## MgZnTeSe(10-14) surface (space group #160), Zn-terminated, with TeSe beneath, from the bulk band edges
HSE06 results
VBM depth below vacuum: 5.6 eV

## rutile germanium oxide, nearest-neighbor As_Ge–N_O pair
HSE06 results
remark: As_Ge–N_O(+6) may not be converged; As_Ge–N_O(+4) has rearranged away from the named sites; As_Ge–N_O(+4) may not be converged; the host may rearrange around As_Ge–N_O(+6)
ε(6+/4+) − Ev: 0.08 eV
Ec − ε(6+/4+): 3.66 eV

## Cu2Zn0.75Mn0.25SiS4 (space group #31), random-alloy phase
r2SCAN results
average volume per atom: 18 Å3/atom

## LiAlSi2O6 (space group C2/c), (110) surface, ending in O over AlO, from the bulk band edges
r2SCAN results
conduction band minimum below the vacuum level: 1.9 eV

## LiH (space group Fm-3m), Na on Li's site
r²SCAN with HSE06 band edges results
ε(2+/0) − Ev: 0.96 eV
Ec − ε(2+/0): 3.01 eV

## Sn(S1−xOx)2 (x = 0.2565) (space group #164), random-alloy phase
r²SCAN+rVV10 results
ΔHf: -0.8 eV/atom

## Co2FeAl0.75Si0.25 (space group #225), random-alloy phase
r2SCAN results
E_mix: -15.4 meV atom⁻¹
regular-solution interaction parameter: -0.329 eV per shared site
total spin moment per atom: 1.31 μB per atom
mass per unit volume: 7.43 g cm⁻³
relative volume deviation from Vegard's law: -0.1 %

## Sr3Ga2O6 (space group I4/mmm), Si on Ga's site, in the growth that favours it most
r²SCAN with HSE06 band edges results
formation energy in the +1 charge state with the Fermi level at the valence band maximum: -0.85 eV
formation energy in the 0 charge state with the Fermi level at the valence band maximum: 1.97 eV

## Ti2Te3 (space group #11)
r²SCAN+rVV10 results
average volume per atom: 26 Å3/atom

## beta-trisilicon tetranitride, nearest-neighbor O_N–H_i pair
PBE0 results
remark: the host may rearrange around O_N–H_i(0)
ε(2+/0) − Ev: 1.97 eV
ε(0/2-) − Ev: 5.70 eV

## CdZnTe2 (space group P3m1), (11-20) surface, ending in CdZnTe2 over CdZnTe2, from the bulk band edges
HSE06 results
conduction band minimum below the vacuum level: 3.8 eV

## AgAu9In2 (space group #123), Va_In×, In-rich
r2SCAN results
defect formation enthalpy ΔHf: 0.7 eV